First-principles data

Calculations on a Zn atom (neighbours O at 1.92, 1.96 and 1.98 Å; H at 1.68 Å; nearest metal Zn at 2.89 Å; 1.68 Å from the defect) at an O vacancy holding one H (charge -1; as H on metal; the missing O was bonded to 1 In and 2 Zn; nearest metals Zn at 1.9 Å, Zn at 1.9 Å, In at 2.5 Å, Zn at 3.0 Å and Ga at 3.1 Å) in amorphous mixed oxide of indium, gallium and zinc in the atomic proportions 1:1:4 with HSE06 on r²SCAN geometries (remark: such values missed their lab check; a learned potential made the glass; metals trap two of the electrons, and in HSE06 such forms are almost never as stable as charge +1; includes a lasting rearrangement of the glass) yield a ⁶⁷Zn NQCC (C_Q) of 7.0 MHz and an EFG asymmetry parameter η of 0.06.
Calculations on the reaction O-[C3H9Si]* + MoO2Cl2 → O-MoOCl2(O[C3H9Si])* at a full inhibitor layer of hexamethyldisilazane (bound by SiMe3(NHSiMe3) + H* → SiC3H9* + SiC3H11N; 2.8 per nm²) on amorphous SiO2 with 4.1 OH per nm² (1.45 nm² cell) with ωB97M-V//r²SCAN+rVV10 (remark: not checked against measurements; one patch of a glass that a learned potential made; the slab has a lower form) yield a transition-state energy referenced to the reactants at infinite separation of 1.02 eV, an E_TS − E_IS, with the adsorbed state as initial state (IS) of 1.48 eV and a reaction energy with the products still adsorbed, referenced to the separated reactants of -0.32 eV.
With hybrid DFT (HSE06), we obtain for substitutional C on the Al site neighboring substitutional C on the Al site in alpha-Al2O3 (R-3c, #167) (in its lowest form at each charge) (remark: not checked against measurements) a defect relaxation volume in charge state +3 at E_F = E_VBM of 5.3 Å3 and a charge-state +3 relaxation volume, Fermi level pinned to the conduction band edge of 29.9 Å3.
Calculations on the acid dissociation equilibrium [Co(NH3)5(H2O)]³⁺ ⇌ [Co(NH3)5(OH)]²⁺ + H⁺ in water with PBE0-D3(BJ)/SMD//B3LYP-D4 with 12 explicit outer waters (remark: the same calculation in ωB97M-V/SMD missed its lab check; the method's mean absolute error on like measurements is 2.2 log units) yield an acidity constant pK_a at 25 °C of 1.2.
Calculations on the etch step (*Si)SiCl3 → *SiCl + SiCl2(g) (SiCl2 leaving; once the site has reacted with 2 HCl) on dimer-reconstructed Si(100)-(2×1) surface with each dimer atom capped by one Cl (1.18 nm² cell) with transition-state theory on ωB97M-V//r²SCAN+rVV10 with a CCSD(T) cluster correction (remark: r2SCAN+rVV10 missed its lab check on barriers; includes the strain of a crowded layer) yield a lg(k/s⁻¹) for passage over the barrier at 25 °C of -19.4, a lg(k/s⁻¹) for passage over the barrier at 250 °C of -5.4 and a lg(k/s⁻¹) for passage over the barrier at 600 °C of 2.0.
With r²SCAN+rVV10//rev-vdW-DF2, we obtain for the loss of one H atom from adsorbed CH3C(CH)NH2 to the Co(0001) surface, leaving CH3C(C)NH2* and H* (remark: not checked against measurements) a reaction energy with each species adsorbed separately of 0.07 eV.
With r²SCAN ΔSCF on r²SCAN+rVV10 geometries, we obtain for a surface Hf atom (bonded to 6 O, and to O of the adsorbate; 3.8 Å below the adsorbate-free surface's top heavy atom) beside reacted MoO2Cl2 (split into ClMoO2 (on Hf and O) and Cl (on Hf)) on amorphous HfO2 surface with F at an areal density of 6.7 atoms/nm² (coverage 0.84 per nm²) (remark: its lab check passed, but had no case like this; one small patch, and a learned potential made the glass; the surface is metastable, as it has a lower form; its calibration, in a metal, may not carry over; other products may be lower; less sure for a transition metal in a compound) a binding energy E_b of the hafnium 4f7/2 level with respect to the vacuum level of the surface without adsorbates (calibrated to one measured line) of 22.12 eV.
With rev-vdW-DF2//r²SCAN+rVV10, we obtain for the reaction NH3(g) → NH2* + H* (dissociative adsorption; NH2 goes to the Ga atom and H to the N atom) at two top atoms that surface each other across a trough (bare Ga and bare N) on clean GaN(10-10) (1.32 nm² cell) (remark: not checked against measurements) an energy of adsorption before reaction, with negative values for bound states of -1.51 eV and an E(product) − E(separated reactants) of -1.52 eV.
With r²SCAN+rVV10//rev-vdW-DF2, we obtain for the reaction SiCH2CHCH2* → CH2CHCH2* + Si* on Co/Si-terminated CoSi(100) (remark: not checked against measurements; the slab's lower magnetic state isn't used) a reaction energy with each species adsorbed separately of 0.02 eV.
With DFT (PBEsol), we obtain for Cu5/Cu(100) (lowest form found, unreacted with the surface) (remark: the same calculation in r2SCAN+rVV10 missed its lab check; a larger cell may hold a lower, longer shape) an average adatom–adatom binding energy per atom of the cluster, isolated-adatom reference (positive = attractive) of 0.35 eV, an E_detach (one atom to an isolated adatom) of 0.38 eV, a formation energy per metal atom (reference: bulk metal) of 0.37 eV, a cohesive energy per atom of the adsorbed cluster, including its bonding to the surface, vs. free atoms (positive = bound) of 3.71 eV and a reaction energy for dissociation into adsorbed fragments of 3 and 2 atoms of 0.55 eV.
With r²SCAN-D4//ωB97X-D3(BJ), we obtain for dissociative electron attachment to gas-phase ReO3F yielding O⁻ and ReO2F (remark: not checked against measurements) a thermodynamic threshold energy at 0 K of 4.91 eV.
With DFT (r2SCAN), we obtain for an In atom (bonded to 5 O; to 6 O without the defect; 2.37 Å from the defect) at an O vacancy (charge 0; the missing O was bonded to 1 In and 3 Ga; nearest metals Ga at 1.8 Å, Ga at 2.3 Å, Ga at 2.3 Å, In at 2.4 Å and Ga at 3.6 Å) in amorphous InGaZnO4 (remark: such values missed their lab check, which had only other elements; a learned potential made the glass; it may ionize in a larger cell; the sign means little, as η is near 1) a ¹¹⁵In C_Q of 159 MHz and an EFG asymmetry parameter η of 0.99.